Within PBEsol, Rh3Pb2S2 (R-3m) (+1.6% biaxial strain in the (0001) plane, other dimensions held) is found to have a DOS within ~0.2 eV of E_F of 0.575 states/eV per atom, an energy relative to the unstrained structure of 6.938 meV/atom and a mean in-plane stress σ_∥ (positive = tensile) of 3.686 GPa.
Within LDA, Ag2CuAl5 (Cmmm) (-2.25% biaxial strain in the (010) plane) is found to have a DOS within ~0.2 eV of E_F of 0.334 states/eV per atom.
Hf2Rh3 (I4/mmm) was studied in LDA, where its DOS within ~0.2 eV of E_F equals 0.596 states/eV per atom.
Al3Ni2 (#139) (-2.4% [100] uniaxial strain) was studied in N12, where its DOS within ~0.2 eV of E_F equals 0.255 states/eV per atom, its energy relative to the unstrained structure equals 2.786 meV/atom and its longitudinal stress in uniaxial tension (+) or compression (−) equals -3.412 GPa.
Fe5NiRh4 (#156) was studied in r2SCAN, where its DOS within ~0.2 eV of E_F equals 1.107 states/eV per atom, its spin polarization near the Fermi level equals -37.15 % and its highest spin moment of any atom equals 3.108 Bohr magnetons.
HfPd (#129) (+1.5% biaxial strain parallel to (110)) was studied in LDA, where its DOS within ~0.2 eV of E_F equals 0.902 states/eV per atom.
Within PBEsol, Re7V (#123) is found to have a DOS within ~0.2 eV of E_F of 0.897 states/eV per atom, an arithmetic mean of the Voigt and Reuss shear moduli of 127.6 GPa, a Young's modulus E in the Hill approximation of 342.9 GPa, an elastic stiffness constant C11 of 566.5 GPa, an elastic stiffness constant C12 of 217.7 GPa and an elastic stiffness constant C13 of 316.5 GPa.
AlNaSi (#129) (-2% biaxial strain parallel to (001)) was studied in PBEsol+D3(BJ), where its DOS within ~0.2 eV of E_F equals 0.182 states/eV per atom, its energy relative to the unstrained structure equals 6.608 meV/atom and its mean in-plane stress σ_∥ (positive = tensile) equals -2.580 GPa.
CrPt6Sb (#123) was studied in LDA, where its DOS within ~0.2 eV of E_F equals 1.069 states/eV per atom, its spin polarization near the Fermi level equals 56.37 % and its highest spin moment of any atom equals 2.799 Bohr magnetons.
Co2NbNiSi5 (#156) (+1.5% [1-100] uniaxial strain) was studied in r2SCAN, where its DOS within ~0.2 eV of E_F equals 0.213 states/eV per atom, its energy relative to the unstrained structure equals 2.064 meV/atom and its longitudinal stress in uniaxial tension (+) or compression (−) equals 3.422 GPa.
Sc3CuO (Cmcm) (-1% uniaxial strain along [100]) was studied in r2SCAN, where its DOS within ~0.2 eV of E_F equals 0.826 states/eV per atom, its energy relative to the unstrained structure equals 0.827 meV/atom and its longitudinal stress in uniaxial tension (+) or compression (−) equals -1.571 GPa.
Co4Ni4Pt (#139) was studied in PBEsol, where its DOS within ~0.2 eV of E_F equals 0.959 states/eV per atom, its spin polarization near the Fermi level equals -61.96 % and its highest spin moment of any atom equals 1.678 Bohr magnetons.
CuO2Zn (#59) was studied in LDA, where its DOS within ~0.2 eV of E_F equals 0.703 states/eV per atom.
Within rSCAN, Ag3Au3O4 (#166) (+3.6% [0001] uniaxial strain) is found to have a DOS within ~0.2 eV of E_F of 0.717 states/eV per atom.
Within HSE06, Sr4Al5La (P4/mmm) (on the lattice of Sr4Mg5La) (remark: doubtful) is found to have a DOS within ~0.2 eV of E_F of 0.543 states/eV per atom.
NbRu (P4/nmm) was studied in SCAN, where its DOS within ~0.2 eV of E_F equals 0.895 states/eV per atom.